Simulation summary

1. monoclinic NaRe2O2F6 (space group C2/m): r²SCAN Re 5d partial density of states at the Fermi level per eV per Re atom 0.82, O 2p partial density of states at the Fermi level per eV per O atom 0.17, F 2p partial density of states at the Fermi level per eV per F atom 0.035
2. Ca3Ir4Ge4 (space group I-43m): r²SCAN Ca 3d partial density of states at the Fermi level per eV per Ca atom 0.40, Ir 5d partial density of states at the Fermi level per eV per Ir atom 0.61, Ge 4s partial density of states at the Fermi level per eV per Ge atom 0.064, Ge 4p partial density of states at the Fermi level per eV per Ge atom 0.42
3. orthorhombic YNi5P3 (space group Cmcm): r²SCAN Y 4d partial density of states at the Fermi level per eV per Y atom 0.60, Ni 3d partial density of states at the Fermi level per eV per Ni atom 0.59, P 3p partial density of states at the Fermi level per eV per P atom 0.32
4. orthorhombic Nb3V2B6 (space group Cmmm): r²SCAN Nb 4d partial density of states at the Fermi level per eV per Nb atom 0.44, V 3d partial density of states at the Fermi level per eV per V atom 0.83, B 2p partial density of states at the Fermi level per eV per B atom 0.058
5. monoclinic Sr3Al2Si4 (space group C2/m): r²SCAN Sr 4d partial density of states at the Fermi level per eV per Sr atom 0.50, Al 3p partial density of states at the Fermi level per eV per Al atom 0.28, Si 3p partial density of states at the Fermi level per eV per Si atom 0.17
6. orthorhombic MgRuGe2 (space group Cmcm): r²SCAN Ru 4d partial density of states at the Fermi level per eV per Ru atom 0.56, Ge 4s partial density of states at the Fermi level per eV per Ge atom 0.038, Ge 4p partial density of states at the Fermi level per eV per Ge atom 0.12
7. tetragonal VAgAu2 (space group P4/mmm): r²SCAN V 3d partial density of states at the Fermi level per eV per V atom 0.91, Ag 4d partial density of states at the Fermi level per eV per Ag atom 0.035, Au 5d partial density of states at the Fermi level per eV per Au atom 0.094
8. monoclinic PdPt3Sb2 (space group C2/m): r²SCAN Pd 4d partial density of states at the Fermi level per eV per Pd atom 0.20, Pt 5d partial density of states at the Fermi level per eV per Pt atom 0.26, Sb 5s partial density of states at the Fermi level per eV per Sb atom 0.083, Sb 5p partial density of states at the Fermi level per eV per Sb atom 0.29
9. Mn3Pt12In (space group P4/mmm): r²SCAN Mn 3d partial density of states at the Fermi level per eV per Mn atom 0.19, Pt 5d partial density of states at the Fermi level per eV per Pt atom 0.82, In 5s partial density of states at the Fermi level per eV per In atom 0.11, In 5p partial density of states at the Fermi level per eV per In atom 0.099
10. YB4 (space group P4/mbm): r²SCAN Y 4d partial density of states at the Fermi level per eV per Y atom 0.24, B 2p partial density of states at the Fermi level per eV per B atom 0.058
11. orthorhombic TiTa3Ru4 (space group Pmmm): r²SCAN Ti 3d partial density of states at the Fermi level per eV per Ti atom 0.71, Ta 5d partial density of states at the Fermi level per eV per Ta atom 0.97, Ru 4d partial density of states at the Fermi level per eV per Ru atom 0.67
12. monoclinic PdCuGe (space group C2/m): r²SCAN Pd 4d partial density of states at the Fermi level per eV per Pd atom 0.17, Cu 3d partial density of states at the Fermi level per eV per Cu atom 0.071, Ge 4s partial density of states at the Fermi level per eV per Ge atom 0.065, Ge 4p partial density of states at the Fermi level per eV per Ge atom 0.27
13. hexagonal Zr3CuAl3Ge2 (space group P-62m): r²SCAN Zr 4d partial density of states at the Fermi level per eV per Zr atom 0.42, Cu 3d partial density of states at the Fermi level per eV per Cu atom 0.026, Al 3p partial density of states at the Fermi level per eV per Al atom 0.047, Ge 4s partial density of states at the Fermi level per eV per Ge atom 0.001, Ge 4p partial density of states at the Fermi level per eV per Ge atom 0.020
14. cubic Li2CdSn (space group F-43m): r²SCAN Cd 4d partial density of states at the Fermi level per eV per Cd atom 0.002, Sn 5s partial density of states at the Fermi level per eV per Sn atom 0.011, Sn 5p partial density of states at the Fermi level per eV per Sn atom 0.050
15. rhombohedral NbNi4Zn3 (space group R-3m): r²SCAN Nb 4d partial density of states at the Fermi level per eV per Nb atom 1.27, Ni 3d partial density of states at the Fermi level per eV per Ni atom 0.67, Zn 3d partial density of states at the Fermi level per eV per Zn atom 0.013
16. CoNb4Te4 (space group Pbam): r2SCAN+rVV10 Co 3d partial density of states at the Fermi level per eV per Co atom 0.67, Nb 4d partial density of states at the Fermi level per eV per Nb atom 0.72, Te 5s partial density of states at the Fermi level per eV per Te atom 0.005, Te 5p partial density of states at the Fermi level per eV per Te atom 0.15
17. tetragonal LaPd2Al2 (space group I4/mmm): r²SCAN La 5d partial density of states at the Fermi level per eV per La atom 0.96, La 4f partial density of states at the Fermi level per eV per La atom 0.13, Pd 4d partial density of states at the Fermi level per eV per Pd atom 0.24, Al 3p partial density of states at the Fermi level per eV per Al atom 0.72
18. tetragonal Sc4ZrPd (space group P4/mmm): r²SCAN Sc 3d partial density of states at the Fermi level per eV per Sc atom 0.78, Zr 4d partial density of states at the Fermi level per eV per Zr atom 1.29, Pd 4d partial density of states at the Fermi level per eV per Pd atom 0.15
19. Ba4Se (space group Pm-3m): r2SCAN+rVV10 Ba 5d partial density of states at the Fermi level per eV per Ba atom 1.11, Se 4p partial density of states at the Fermi level per eV per Se atom 0.067
20. tetragonal LaRh2GaAs (space group P4/nmm): r²SCAN As 4p partial density of states at the Fermi level per eV per As atom 0.48
21. tetragonal Sn (space group I4/m): r²SCAN Sn 5s partial density of states at the Fermi level per eV per Sn atom 0.072, Sn 5p partial density of states at the Fermi level per eV per Sn atom 0.39
22. tetragonal FeCo (space group P4mm): r²SCAN Fe 3d partial density of states at the Fermi level per eV per Fe atom 0.29, Co 3d partial density of states at the Fermi level per eV per Co atom 0.38
23. rhombohedral CeAm4N5 (space group R-3m): r²SCAN Ce 5d partial density of states at the Fermi level per eV per Ce atom 0.13, Ce 4f partial density of states at the Fermi level per eV per Ce atom 0.51, Am 6d partial density of states at the Fermi level per eV per Am atom 0.21, Am 5f partial density of states at the Fermi level per eV per Am atom 1.72, N 2p partial density of states at the Fermi level per eV per N atom 0.14
24. tetragonal Ca3Sn2N2 (space group I4/mmm): r²SCAN Ca 3d partial density of states at the Fermi level per eV per Ca atom 0.20, Sn 5s partial density of states at the Fermi level per eV per Sn atom 0.033, Sn 5p partial density of states at the Fermi level per eV per Sn atom 0.35, N 2p partial density of states at the Fermi level per eV per N atom 0.23